We ran r2SCAN meta-GGA on AgCaCuLa [F-43m] and found that its average volume per atom is 24.8 A^3/atom.

When Co2MgNNi [P4/mmm] is calculated with HSE06 hybrid DFT (remark: doubtful: the cell isn't fully relaxed), the average volume per atom is 11.0 A^3/atom.

We ran r2SCAN+D3(BJ) on Ti3S3Se2Te [R3] and found that its average volume per atom is 21.5 A^3/atom.

We ran DFT (PBEsol) on AsGaMo [P4/nmm] and found that its average volume per atom is 15.4 A^3/atom.

When Zn5Cu4 [I4/mmm] is calculated with SevenNet-l3i5 (machine-learned potential) (remark: doubtful: it relaxed to a cell whose proportions differ from the given one's by over 8%), the average volume per atom is 13.2 A^3/atom.

When Rb2NaLiZn2O4 [Cm] is calculated with DFT (PBEsol), the average volume per atom is 15.0 A^3/atom.

When BiGa2Rh4SbV4 [I-4] is calculated with DFT (PBEsol), the average volume per atom is 17.1 A^3/atom.

We ran EAM (force field) on Ag2AuCo [R3m] and found that its average volume per atom is 15.6 A^3/atom.

We ran r2SCAN+SOC on Ga6LaSi [P4/mmm] and found that its average volume per atom is 19.7 A^3/atom.

When Al2As2GaP [P3m1] (external pressure of 2 GPa) is calculated with DFT (PBEsol), the average volume per atom is 21.5 A^3/atom.

We ran DFT (PBEsol) on CHf3N3Zr [Pm-3m] and found that its average volume per atom is 11.7 A^3/atom.

When BFCl2 [Cmcm] (at 3 GPa) is calculated with PET-OMat-S+D3(BJ) (machine-learned potential), the average volume per atom is 18.0 A^3/atom.

When KO3Zr [C2/m] is calculated with rev-vdW-DF2, the average volume per atom is 14.5 A^3/atom.

We ran PET-MAD-S 1.6 (machine-learned potential) on MgSrZn5 [I-4m2] and found that its average volume per atom is 18.5 A^3/atom.

We ran PET-OMat-S+D3(BJ) (machine-learned potential) on IrRbSe2 [R-3m] and found that its average volume per atom is 23.6 A^3/atom.

We ran optPBE-vdW on Pt2S3Se3Zr [P3m1] (external pressure of 2 GPa) and found that its average volume per atom is 21.1 A^3/atom.